First-principles data

[PET-OMat-S (machine-learned potential)] 3C-Ag(311), 12.5 Å film: surface energy = 0.83 J/m2 [experiment: Ag (Fm-3m): mean surface energy 1.12 J/m² (at the melting point)]
[MEAM (force field)] CoCu (space group P-6m2), (11-20) surface, 4.9 Å film: surface energy = 1.68 J/m2